First-principles data

Task: estimate the r²SCAN+rVV10 result for SnZnSr (space group P6₃/mmc).
Answer: magnetic moment 0.00 μB/atom

Task: estimate the optB86b-vdW result for Rb₃I₂ (space group R3̄m).
Answer: magnetic moment 0.00 μB/atom

Q: What does DFT-r2SCAN give for BaLaCuS3 (space group Pnma)?
A: The magnetic moment is 0.00 μB/atom.

Task: estimate the DFT-PBE result for PtPdMn₂ (space group I4/mmm).
Answer: magnetic moment 0.00 μB/atom

Q: What does DFT-r2SCAN give for ZnCoMnAs (space group I4₁/amd)?
A: The magnetic moment is 0.00 μB/atom.

Task: estimate the r²SCAN+rVV10 result for CuLuS₂ (space group R3̄m).
Answer: magnetic moment 0.00 μB/atom

Task: estimate the r²SCAN+U result for RuCoBa₂O₆ (space group I4/mmm).
Answer: magnetic moment 0.00 μB/atom

Q: What does r²SCAN+rVV10 give for LaBN₂ (space group I4/mcm)?
A: The magnetic moment is 0.00 μB/atom.

Task: estimate the DFT-PBE result for FeTeCl7 (space group R3m).
Answer: magnetic moment 0.00 μB/atom

Q: What does r²SCAN+U give for Na3Ni3PtO8 (space group P-1) (remark: the magnetic order is undecided)?
A: The magnetic moment is 0.20 μB/atom.

Q: What does r²SCAN+rVV10 give for half-Heusler SnIrTa?
A: The magnetic moment is 0.00 μB/atom.

Task: estimate the DFT-r2SCAN result for Ta₂CaCs₂O₇ (space group Fmm2).
Answer: magnetic moment 0.00 μB/atom

Task: estimate the r²SCAN+U result for double perovskite CrFeLa₂O₆ (space group R3̄).
Answer: magnetic moment 0.20 μB/atom

Task: estimate the r²SCAN+rVV10 result for ilmenite SnTiO₃.
Answer: magnetic moment 0.00 μB/atom

Task: estimate the DFT-r2SCAN result for PbZn₄Li₅ (space group C2).
Answer: magnetic moment 0.00 μB/atom

Task: estimate the DFT-r2SCAN result for K₃BS₃ (space group R3m).
Answer: magnetic moment 0.00 μB/atom

Q: What does DFT-r2SCAN give for AlCdLu (space group Imma)?
A: The magnetic moment is 0.00 μB/atom.

Task: estimate the DFT-PBE result for Sc2Pt (space group Pnma).
Answer: magnetic moment 0.00 μB/atom

Task: estimate the DFT-r2SCAN result for IrMgSr₂O₆ (space group C2/m).
Answer: magnetic moment 0.00 μB/atom

Task: estimate the DFT-PBE result for PbGaTi₆ (space group P6̄m2).
Answer: magnetic moment 0.00 μB/atom

Task: estimate the DFT-r2SCAN result for CdP8Te (space group P2).
Answer: magnetic moment 0.00 μB/atom

Q: What does DFT-r2SCAN give for Mn₂Bi₂Sr₃O₉ (space group Imm2) (remark: the magnetic order is undecided)?
A: The magnetic moment is 0.47 μB/atom.

Q: What does DFT-PBEsol give for Pb₂AgTlF₆ (space group P3̄m1)?
A: The magnetic moment is 0.00 μB/atom.

Task: estimate the DFT-r2SCAN result for CoCrKP₂ (space group I4̄m2).
Answer: magnetic moment 0.00 μB/atom